{"formula": "SrSn2As2(0001) surface", "sg": "R-3m, #166", "case": "top layer Sn, then As", "xc": "r2SCAN+rVV10", "surface energy per unit area [J/m2]": 0.35}
{"formula": "La3WO6(BO3)", "sg": "P6_3, #173", "xc": "r²SCAN", "E_form [eV per atom]": -3.32}
{"formula": "MgMo3S4(100) surface", "sg": "P-1, #2", "case": "top layer Mg, then S", "xc": "r²SCAN", "azimuthally averaged tensile surface stress [N/m]": -1.7}
{"formula": "Hf2Si0.75Ni0.25", "sg": "I4/mcm, #140", "case": "random solid solution", "xc": "r²SCAN", "average Hf–Si bond length [angstrom]": 2.78, "average Hf–Ni bond length [angstrom]": 2.77, "average Si–Si nearest-neighbor distance [angstrom]": 2.63, "average Si–Ni bond length [angstrom]": 2.57, "average Ni–Ni nearest-neighbor distance [angstrom]": 2.51}
{"formula": "PtSe1.52Te0.48", "sg": "P-3m1, #164", "case": "random solid solution", "xc": "r2SCAN+rVV10", "average Pt–Te bond length [angstrom]": 2.65, "average Pt–Se bond length [angstrom]": 2.53}
{"formula": "NaP15", "sg": "P-1, #2", "case": "O(P), 2i, frac. coords. 0.11 0.91 0.35, growth conditions minimizing the defect's E_form", "xc": "r2SCAN+rVV10 with HSE06 band edges", "defect formation energy at mid-gap [eV]": 1.75}
{"formula": "Na2BeB2O5", "sg": "C2/c, #15", "case": "Si(B)", "xc": "HSE", "charge-state transition level (1+/1-) referenced to the VBM [eV]": 4.71, "charge-state transition level (1+/1-) under the CBM [eV]": 2.05}
{"formula": "Er-124 (Ba2ErCu4O8)", "case": "(110) face, top layer CuO, then O", "xc": "r²SCAN", "remark": "4f moments left out", "local moment on the copper atoms nearest the surface [Bohr magnetons]": 0.49}
{"formula": "Mg2Ni3Ga", "sg": "R-3m", "case": "(01-12) surface, ending in half a plane of NiGa over Mg", "xc": "r²SCAN", "azimuthally averaged tensile surface stress [N/m]": 1.5}
{"formula": "zinc-blende SiGe", "sg": "F-43m, #216", "case": "V(Si)–Sb(Si), ordered alloy structure", "xc": "HSE", "remark": "Sb_Si–v_Si(-1) can rearrange into a lower defect; Sb_Si–v_Si can rearrange into a lower defect; another spin is within 0.1 eV", "total spin moment for q = -1 [Bohr magnetons]": 2}
{"formula": "BeZnSi2P4", "sg": "I-4", "case": "interstitial H, in the growth that favours it most", "xc": "r2SCAN with HSE06 band edges", "E_form at the VBM (q = +1) [eV]": 0.79, "E_form at the VBM (q = -1) [eV]": 3.50}
{"formula": "Ga3AlO6(01-12) surface", "sg": "R-3, #148", "case": "top layer 2 O, then GaAl, 2 O and 2 Ga, from the bulk band edges", "xc": "r²SCAN", "conduction band minimum below the vacuum level [eV]": 4.17}
{"formula": "Ca4Al2Si2O11", "sg": "C2", "case": "(20-1) surface, ending in half a plane of Ca over O, from the bulk band edges", "xc": "HSE", "ionization potential [eV]": 6.36}
{"formula": "Ni5O6", "sg": "C2/m", "case": "(110) surface, ending in O over Ni, from the bulk band edges", "xc": "r²SCAN", "conduction band minimum below the vacuum level [eV]": 5.40}
{"formula": "MgCdTe2", "sg": "I-42d, #122", "case": "In(Cd), defect formation energy minimized over growth conditions", "xc": "r2SCAN+rVV10 with HSE06 band edges", "E_form at the VBM (q = +1) [eV]": -1.04, "E_form at the VBM (q = -1) [eV]": 3.04}
{"formula": "ZnAu2F8", "sg": "P2_1/c, #14", "case": "O(F), Wyckoff 4e, fractional coordinates (0.07, 0.1, 0.19), defect formation energy minimized over allowed chemical potentials", "xc": "r2SCAN with HSE06 band edges", "remark": "further charges may be stable", "defect formation energy at mid-gap [eV]": 2.02}
{"formula": "zinc-blende BN", "case": "Mo diffusing interstitially, +2 charge state", "xc": "RPA+ on r2SCAN's orbitals", "remark": "this method missed its lab check", "energy barrier for migration in three dimensions [eV]": 1.72}
{"formula": "orthorhombic BaSi2O5", "case": "O(i), defect formation energy minimized over growth conditions", "xc": "r2SCAN with HSE06 band edges", "defect formation energy at mid-gap [eV]": 2.26}
{"formula": "δ-GeS2", "sg": "I4_1/acd, #142", "case": "Sb(Ge), defect formation energy minimized over growth conditions", "xc": "r2SCAN+rVV10 with HSE06 band edges", "E_form at the VBM (q = +1) [eV]": -0.27, "E_form at the VBM (q = 0) [eV]": 1.44, "E_form at the VBM (q = -1) [eV]": 3.43}
{"formula": "HgZnS2", "sg": "Pmn2_1, #31", "case": "Al(Zn), defect formation energy minimized over growth conditions", "xc": "r2SCAN with HSE06 band edges", "defect formation energy at mid-gap [eV]": -0.13}
{"formula": "YTi2O5(021) surface", "sg": "Pmmn, #59", "case": "top layer O (out of TiO), then O, Ti (out of TiO) and O, from the bulk band edges", "xc": "HSE", "conduction band minimum below the vacuum level [eV]": 4.65}
{"formula": "MgZn7Se8", "sg": "F-43m, #216", "case": "Al(Mg)", "xc": "HSE", "charge-state transition level (1+/0) referenced to the VBM [eV]": 2.47, "charge-state transition level (1+/0) under the CBM [eV]": 0.02}
{"formula": "Yb3Cu4Ge4", "sg": "Immm", "case": "(121) surface, ending in Cu over Ge", "xc": "r²SCAN", "surface energy per unit area [J/m2]": 1.14}
{"formula": "Sr3Pd2Sb4", "sg": "C2/m", "case": "(100) surface, ending in Sb over Sb", "xc": "r2SCAN+rVV10", "work function Φ [eV]": 4.48}
{"formula": "α-Al2O3", "case": "Mg(Al)–C(Al)", "xc": "PBE0", "remark": "C_Al–Mg_Al(-4) has rearranged away from the named sites; the host may rearrange around C_Al–Mg_Al(-4); C_Al–Mg_Al(-4) may not be converged", "charge-state transition level (2-/4-) referenced to the VBM [eV]": 6.83}
{"formula": "10H-SiC(10-10) surface", "sg": "P3m1, #156", "case": "top layer SiC (out of Si3C3), then Si3C3 and, on the other side, top layer Si2C2 (out of Si3C3), then Si4C4", "xc": "r²SCAN", "mean surface excess energy per unit area [J/m2]": 3.47, "average tensile surface stress (τ11 + τ22)/2 [N/m]": -0.4, "measured": "SiC (phase not stated): mean surface energy = 2.8 J/m² (ceramic)"}
{"formula": "MgZn7O8(010) surface", "sg": "Cm, #8", "case": "top layer Zn4O4, then MgZn3O4, from the bulk band edges", "xc": "r²SCAN", "ionization potential [eV]": 6.32}
{"formula": "Al4TiO8", "sg": "C2/m", "case": "N on O's site, site 4i at 0.44 0 0.08", "xc": "HSE", "charge-state transition level (0/1-) referenced to the VBM [eV]": 1.94, "charge-state transition level (0/1-) under the CBM [eV]": 2.23}
{"formula": "Ag", "sg": "Fm-3m", "case": "H migration by the interstitial mechanism, fcc", "xc": "r²SCAN", "3D migration energy barrier Em [eV]": 0.16}
{"formula": "GaMo4Te4Se4(311) surface", "sg": "F-43m, #216", "case": "top layer Mo, then 2 Se and Mo and, on the other side, top layer TeSe, then Ga", "xc": "r²SCAN", "mean surface excess energy per unit area [J/m2]": 0.50, "average tensile surface stress (τ11 + τ22)/2 [N/m]": 0.6}
{"formula": "Zn2WO4", "sg": "C2/c", "case": "(010) surface, ending in 2 O over 2 Zn, from the bulk band edges", "xc": "r2SCAN+U", "ionization potential [eV]": 5.74}
{"formula": "TiCoB3(010) surface", "sg": "Cmcm, #63", "case": "top layer Co, then B", "xc": "r²SCAN", "work function Φ [eV]": 5.01}